Si incorporated on the Ge sublattice in C38-type MnAlGe (1-in-8 replacement) was studied in PET-OMat-S (machine-learned potential), where its substitution energy equals -0.29 eV.

Within DFT-LDA, As incorporated on the Te sublattice in Ra2TeF2 (space group #139) (1-in-5 replacement) (remark: doubtful: the cell's symmetry or starting geometry may have kept it from a lower structure) is found to have a substitution energy of 2.58 eV.

Within r2SCAN meta-GGA, the (010) surface of Ni5Ge (space group Cmmm) (5.2 Å film) is found to have a magnetic moment per atom of 0.32 Bohr magnetons per atom.

Mg3Y3CuSi2 (space group P-62m) was studied in DFT (PBEsol), where its elastic stiffness c33 equals 113.7 GPa, its elastic stiffness c44 equals 76.05 GPa, its νH equals 0.210, its isotropic aggregate VP equals 5.966 km s⁻¹, its transverse sound velocity vt of the polycrystalline aggregate equals 3.614 km s⁻¹ and its ΘD (elastic) equals 433.5 K.

Within HSE06 hybrid DFT, the Lu2MoO6 (101) surface (space group #121) (film 15.4 angstroms in thickness) is found to have an E_vac − E_CBM of 2.88 eV.

Within DFT (PBEsol), Si incorporated on the Ga sublattice in ordered Ga0.5Al0.5As (space group #164) (1-in-9 replacement) is found to have a substitution energy of 0.30 eV.

the AgBi2Se3Cl (010) surface (space group #11) (film 8.2 angstroms in thickness) was studied in DFT (PBEsol), where its E_vac − E_CBM equals 4.31 eV.

CoNi3Cu2Al6 (space group #99) was studied in r2SCAN meta-GGA, where its mean density of states in a window of roughly ±0.4 eV centred on EF equals 0.310 states/eV per atom, its spin polarisation in the vicinity of the Fermi level equals 2.43 % and its maximum atom-resolved spin moment equals 0.776 μB.

A (111)-cut slab of La6In2N (≈12-Å-thick layer with the outermost In substituted by Ga, indices in the ordered crystal's lattice basis) was studied in mTASK, where its workfunction equals 2.16 eV.

MgY3Sc3Se8 (space group #166) was studied in DFT-LDA, where its mean density of states in a window of roughly ±0.4 eV centred on EF equals 0.317 states/eV per atom.

the CaPtGe (100) surface (space group #44) (film 10.8 angstroms in thickness) was studied in HSE06 hybrid DFT, where its theoretical band-gap energy equals 0.00 eV.

the In4N3As (11-20) surface (space group #156) (film 3.7 angstroms in thickness) was studied in r²SCAN+D3(BJ)-ATM, where its VBM depth below vacuum equals 5.47 eV.

the V2In (110) surface (space group #139) (film 8.9 angstroms in thickness) was studied in DFT (PBEsol), where its workfunction equals 4.58 eV.

Within HSE06 hybrid DFT, a neutral Fe antisite on the Ge site in Mn4FeGe3 (space group #162) (32-atom cell, chemical potentials of the pure elements) (remark: doubtful: it includes the strain energy of another functional's geometry) is found to have a formation energy of 0.35 eV.

Se substituting for S (site 1 of 3) in AgCu2PS4 (space group Pmn21) (1 in 16) was studied in vdW-DF2 (remark: doubtful: it includes the strain energy of another functional's geometry), where its substitution energy equals 0.59 eV.

the 3R-CuAlO2 (11-20) surface (film 8.5 angstroms in thickness) was studied in DFT (PBEsol), where its surface formation energy equals 1.47 J/m².

The (100) surface of LaSnSe (space group P4/nmm) (8.4 Å film) was studied in HSE12, where its VBM depth below vacuum equals 4.21 eV.

A neutral Ge antisite on the In site (site 2 of 2) in ordered InSn0.5Ge0.5Te2 (space group #10) (32-atom cell, chemical potentials of the pure elements) was studied in DFT (PBEsol), where its formation energy equals 0.35 eV.

V substituting for Hf (10-fold site) in Hf3Te2 (space group I4/mmm) (1 in 15) was studied in rVV10, where its substitution energy equals 0.69 eV.

Within MS-B86bl, the Fe3SnGe (10-11) surface (space group #166) (film 17.0 angstroms in thickness) is found to have a workfunction of 4.47 eV.

KAuTe2 (space group #127) was studied in SCAN+rVV10 (remark: doubtful: it includes the strain energy of another functional's geometry), where its formation enthalpy equals -0.62 eV atom⁻¹.

Within PET-MAD-S 1.6 (machine-learned potential), a neutral Se monovacancy (site 3 of 4) in ordered Sn0.5Ge0.5Se2 (space group #7) (36-atom cell, chemical potentials of the pure elements) is found to have a formation energy of 1.26 eV.

Pt2Al (space group #225) was studied in r2SCAN meta-GGA, where its lattice constant a equals 5.776 Å.

Within DFT (PBEsol), Fe2Co5Ge (space group Pbam) is found to have a cell volume per atom of 10.8 Å³/atom.